{"compound": "ScTlGeCl6", "space_group": "P312", "system": "(11-20) surface, 6.7 Å film", "method": "HSE", "valence band maximum below the vacuum level [eV]": 7.67}
{"compound": "(110) Ge4SeTe3 surface", "space_group": "P2/c, monoclinic", "system": "10.4 Å thin film", "method": "GGA-PBEsol", "remark": "doubtful: the cells may differ in a second way, such as a distortion that only some of them made, so their differences needn't come from the stated change", "valence band maximum below the vacuum level [eV]": 4.42}
{"compound": "RbHS (rubidium hydrosulfide)", "space_group": "R3m, rhombohedral", "system": "(11-20) facet, 10.3 Å thin film", "method": "HSE12s", "valence band maximum below the vacuum level [eV]": 5.39}
{"compound": "(11-20) CdMgSSe surface", "space_group": "P3m1, trigonal", "system": "8.3 Å thin film", "method": "LDA", "valence band maximum below the vacuum level [eV]": 6.46}
{"compound": "(11-20) Ag2SrTe2 surface", "space_group": "P-3m1, trigonal", "system": "9.3 Å thin film", "method": "vdW-DF-C09", "valence band maximum below the vacuum level [eV]": 4.40}
{"compound": "Rb2VF2Cl4", "space_group": "C2/m", "system": "(110) surface, 11.2 Å film", "method": "GGA-PBEsol", "valence band maximum below the vacuum level [eV]": 5.48}
{"compound": "Pt4HfS4Se6", "space_group": "Cm, monoclinic", "system": "nanosheet, thickness 1 layer", "method": "HISS+SOC", "valence band maximum below the vacuum level [eV]": 6.07}
{"compound": "Hf2Zr3S7Se3", "space_group": "Cm", "system": "sheet, 2 layers", "method": "HSE06+D3", "valence band maximum below the vacuum level [eV]": 6.51}
{"compound": "ZnSiO3", "space_group": "Pnc2", "system": "(010) surface, 3.6 Å film", "method": "r²SCAN", "valence band maximum below the vacuum level [eV]": 6.39}
{"compound": "In4P3As", "system": "(11-20) film, about 10 Å thick ({110} on the underlying cubic axes), with N for the outermost As", "method": "PBEsol+D3(BJ)", "valence band maximum below the vacuum level [eV]": 5.05}
{"compound": "(11-20) TlKCl2 surface", "space_group": "R3m, rhombohedral", "system": "10.8 Å thin film", "method": "mBEEF", "valence band maximum below the vacuum level [eV]": 6.10}
{"compound": "(11-20) Hg2NaRbBr6 surface", "space_group": "R-3, rhombohedral", "system": "10.7 Å thin film", "method": "mTASK", "valence band maximum below the vacuum level [eV]": 7.16}
{"compound": "Bi2Sb3GaTe9", "space_group": "Cm", "system": "sheet, 1 layer", "method": "r2SCAN+D4", "remark": "doubtful", "valence band maximum below the vacuum level [eV]": 5.17}
{"compound": "InTaOBr4", "space_group": "C2", "system": "sheet, 2 layers", "method": "r2SCAN+rVV10", "valence band maximum below the vacuum level [eV]": 6.30}
{"compound": "(100) CaB2C2 surface", "space_group": "I4/mcm, tetragonal", "system": "10.7 Å thin film", "method": "GAM", "valence band maximum below the vacuum level [eV]": 4.98}
{"compound": "(110) HgAg2GeSe2Te2 surface", "space_group": "Fmm2, orthorhombic", "system": "9.2 Å thin film", "method": "HSE", "valence band maximum below the vacuum level [eV]": 5.63}